Calculated properties

| compound | system | theory | remark | result |
|---|---|---|---|---|
| GaN(0001), with NH2 on three in four of the top Ga atoms and NH3 on the rest | etch step *Ga + *NH2 + HF(g) → *Ga-F + NH3(g) (HF turning NH2 into NH3), 1.05 nm² cell | r²SCAN+rVV10 | not checked against measurements; a barrierless path may exist; a higher saddle may lie on the way; the polar slab has an unscreened field; the saddle covers only a later part of the step; the saddle covers only part of the step | reverse activation energy from the adsorbed products 0.37 eV |
| otherwise H-covered Ge(001)-2×1 | reaction GeH3* + H* → GeH2* + H2(g) (elimination from an adsorbed fragment; the group's H leaves with the other site's H) at the two atoms of one dimer (Ge-GeH3 and Ge-H), 2.56 nm² cell | RPBE//r²SCAN+rVV10 | not checked against measurements; a lower path may exist; may be too high, as the path was followed without spin; the path's product lies well above the lowest | reverse activation energy from the adsorbed products 0.26 eV |
| SiO₂(101) (α-cristobalite, 4.9 F/nm²) | etch step (*O)3SiF + ClF3(g) → (*O)2SiF2 + *OClF2 (ClF3 breaking the Si-O back bond), periodic slab with a lateral area of 1.63 nm² | HSE06-D3(BJ)//r²SCAN+rVV10 | r2SCAN+rVV10 missed its lab check on barriers; a lower path may exist; other bonds change too | reverse activation energy 0.26 eV |
| SiO₂ on strained Si₀.₇₅Ge₀.₂₅(001), lattice-matched in-plane to Si | Si dangling bond (backed by two Si and one Ge, a model of the Pb1 centre) near the interface, 1.0 Å into the Si0.75Ge0.25 from interface 1, total charge +1, reaction: Si-H + H in a bond of the channel → bare Si + H2 | DFT (r2SCAN) | one path at one site in one model; an end point may not be fully relaxed; the same calculation in HSE06 missed its lab check | reverse activation energy 0.53 eV |
| an As dangling bond (backed by one As, one Ga and one In) near the interface of Al2O3 on As-terminated In0.5Ga0.5As(001) | 1.3 Å into the In0.5Ga0.5As from interface 1, the upper As-terminated (001) face of In0.5Ga0.5As against Al2O3, total charge +1, reaction: As-H + H on an anion → bare As + H2 | DFT (r2SCAN) | one path at one site in one model; a lower spin state wasn't relaxed; not checked against measurements | reverse activation energy 1.27 eV |
| an O vacancy near the interface of amorphous SiO2 on amorphous InGaZnO4 | 5.9 Å into the amorphous SiO2 from interface 2, total charge 0, reaction: Si-Si + HF → Si-F + H-Si | RPBE | one path at one site in one model; may include a change elsewhere in the stack; not checked against measurements | reverse activation energy 1.62 eV |
| otherwise clean Si(001)-2×1 with in-plane strain ε∥ = +3.0% | reaction BH2* → BH* + H* (decomposition of an adsorbed fragment; the group's H moves to a surface Si atom that is three or more bonds from its site, and its B atom bonds to a surface Si atom that is two bonds from its site) at the two atoms of one dimer (Si-BH2 and Si-H), 2.51 nm² slab cell | HSE06-D3(BJ)//r²SCAN+rVV10 | r2SCAN+rVV10 missed its lab check on barriers; a bare dimer is flat rather than buckled in some state; a spin crossing wasn't calculated; its electronic state is in doubt; on this stretched face a flat dimer may be lower; the surface rearranged as it relaxed | reverse activation energy 2.66 eV |
| Si0.5Ge0.5(100)-(2×1), with one Cl on each dimer atom | etch step (*Si)SiCl3 + H(g) → *Si• + SiHCl3(g) (H• breaking the last Si-Si back bond; once the site has reacted with 2 Cl2), 1.22 nm² cell | r²SCAN+rVV10 | this method missed its lab check on barriers; includes the strain of a crowded layer; one random arrangement of the alloy; other bonds change too; semilocal DFT tends to lower or remove radicals' barriers; the saddle covers only part of the step | reverse activation energy from the adsorbed products 4.05 eV |
| α-Al₂O₃ (0001), clean surface | etch step *Al + *OH + HF(g) → *Al-F + H2O(g) (HF turning OH into H2O; once the site has reacted with 1 HF), lateral cell area of 1.37 nm² | r²SCAN+rVV10 | not checked against measurements; a barrierless path may exist; a higher saddle may lie on the way; a lower path may exist; a surface atom is also pulled from its site; the saddle covers only a later part of the step; the saddle covers only part of the step | reverse activation energy from the adsorbed products 0.79 eV |
| clean (001) facet of monoclinic WO₃ | reaction SiMe3(NMe2) → SiMe3* + NMe2* (dissociative adsorption), 1.08 nm² slab cell | HSE06-D3(BJ)//r²SCAN+rVV10 | r2SCAN+rVV10 missed its lab check on barriers; a structure isn't fully relaxed; the path was followed in a higher electronic state | reverse activation energy 1.60 eV |
| chlorinated monoclinic HfO2(-111), with 9.2 Cl per nm² | ligand transfer Cl* + CH3COOH → CH3COO* + HCl, which hands CH3COO to a top Hf atom (originally bonded to 4 O and 3 Cl), 1.31 nm² cell | r²SCAN+rVV10 | this method missed its lab check on barriers; a far lower form of the product probably exists; includes the strain of a crowded layer | reverse activation energy from the adsorbed products 0.89 eV |
| clean MgO(100) surface | etch step *OH + *OH → *O + H2O(g) (H2O forming from OH and a neighbouring OH; once the site has reacted with 2 HF), periodic slab with a lateral area of 1.41 nm² | rev-vdW-DF2//r²SCAN+rVV10 | not checked against measurements; a higher saddle may lie on the way; the initial surface may have a lower form; the saddle covers only a later part of the step; the saddle covers only part of the step | reverse activation energy relative to the adsorbed products 0.67 eV |
| C₃≡Si• centre near the nitrided SiO₂/4H-SiC interfaces on the polar faces | 0.7 Å into the 4H-SiC from interface 1, the Si face, (0001), of 4H-SiC against nitrided SiO2, total charge +1, reaction: Si-H → bare Si + H in a nearby bond | HISS | one path at one site in one model; the same calculation in HSE06 missed its lab check | reverse activation energy 0.06 eV |
| (110) surface of RuAl with 4.0 terrace Br per nm² | etch step *AlBr2 + *Br → AlBr3(g) (the Al is an adatom, and takes Br from the terrace), lateral cell area of 1.00 nm² | r²SCAN+rVV10 | not checked against measurements; its electronic state is in doubt; r2SCAN+rVV10's magnetism here may be an artefact | reverse activation energy from the adsorbed products 0.05 eV |
| (0001) surface of β-Si₃N₄ terminated by NH₂ (6.0 nm⁻²) and NH (6.0 nm⁻²) | etch step (*N)SnF3 + HCl(g) → *NH + SnClF3(g) (HCl breaking the last Sn-N back bond; once the site has reacted with 2 HF; Sn in place of the reacting Si atom; the site also has a dative bond to *NH; the site also has a dative bond to *NH2), periodic slab with a lateral area of 1.50 nm² | HSE06-D3(BJ)//r²SCAN+rVV10 with a ωB97M-V cluster correction | r2SCAN+rVV10 missed its lab check on barriers; a higher saddle may lie on the way; the saddle covers only a later part of the step; the saddle covers only part of the step | reverse activation energy relative to the adsorbed products 1.51 eV |
| SrO termination of the clean tetragonal SrTiO₃(001) surface | etch step SF4(g) → F (on 2 Sr) + F (on 3 Sr and 1 Ti) + SF2 (on 2 O and 2 Sr) (SF4 breaking its S-F bond), lateral cell area of 1.21 nm² | HSE06-D3(BJ)//r²SCAN+rVV10 | not checked against measurements; the path starts from an adduct; the saddle covers only a later part of the step; the saddle covers only part of the step | reverse activation energy 2.11 eV |
| stepped 4H-SiC(0001) surface with bilayer steps, H-terminated except at the reaction site | reaction BH2* → BH* + H* (decomposition of an adsorbed fragment; the group's H moves to a surface C atom that is two bonds from its site) at two neighbouring atoms of a step's edge (C-BH2 and bare C), 2.62 nm² slab cell | ωB97M-V//r²SCAN+rVV10 with a CCSD(T) cluster correction | r2SCAN+rVV10 missed its lab check on barriers; other bonds change too | reverse activation energy 1.76 eV |
| a Ge dangling bond (backed by two Si and one Ge) near the interface of SiO2 on relaxed Si0.25Ge0.75(001) | 0.9 Å into the Si0.25Ge0.75 from interface 1, total charge +1, reaction: Ge-H + H on an anion → bare Ge + H2 | DFT (r2SCAN) | one path at one site in one model; the same calculation in HSE06 missed its lab check | reverse activation energy 0.51 eV |
| O vacancy in the vicinity of the a-In₃GaZn₂O₈/a-Al₂O₃ interface | 2.1 Å into the amorphous Al2O3 from interface 2, total charge +1, reaction: H in the O vacancy → the vacancy + H on a nearby anion | HISS | one path at one site in one model; the products have a lower arrangement; not checked against measurements | reverse activation energy 0.53 eV; energy change of the reaction (products minus reactants) 2.58 eV |
| oxygen vacancy near the interface of (0001)-oriented GaN with Al₂SiO₅ | 5.0 Å into the amorphous Al2SiO5 from interface 1, the Ga face, (0001), of GaN against Al2SiO5, total charge +1, reaction: H in the O vacancy → the vacancy + H on a nearby anion | DFT (r2SCAN) | one path at one site in one model; the products have a lower arrangement; not checked against measurements | reverse activation energy 0.39 eV; energy change of the reaction (products minus reactants) 2.09 eV |
| regular Si-N bond near the interface of Si3N4 on Si(001) | 0.5 Å into the Si from interface 1, total charge 0, reaction: Si-N + H2O → Si-OH + H-N | HISS | one path at one site in one model; not checked against measurements | reverse activation energy 0.84 eV |
| dangling bond of O3≡Si• type near the Si(001)/SiO₂ interface | 3.1 Å into the amorphous SiO2 from interface 1, total charge 0, reaction: Si• + H2 → Si-H + H | DFT (r2SCAN) | one path at one site in one model; an end point may not be fully relaxed; the products have a lower arrangement; the same calculation in HSE06 missed its lab check | reverse activation energy 0.11 eV; energy change of the reaction (products minus reactants) 0.35 eV |
| O vacancy in the vicinity of the a-InGaZn₄O₇/a-Al₂O₃ interface | 1.3 Å into the amorphous Al2O3 from interface 2, total charge +2, reaction: H in the O vacancy + H on a nearby anion → the vacancy + H2 | hybrid DFT (HSE06) | one path at one site in one model; may include a change elsewhere in the stack; not checked against measurements | reverse activation energy 1.04 eV |
| clean (1̄11)-oriented slab of monoclinic ZrO₂ | etch step *ZrBr + HBr(g) → *ZrBr-Br + H (on 1 O) (HBr splitting its H-Br bond; once the site has reacted with 1 HBr), lateral cell area of 1.33 nm² | RPBE//r²SCAN+rVV10 | not checked against measurements; a barrierless path may exist; a higher saddle may lie on the way; other bonds change too; the product isn't quite the equation's; the saddle covers only a later part of the step; the saddle covers only part of the step | reverse activation energy 0.39 eV |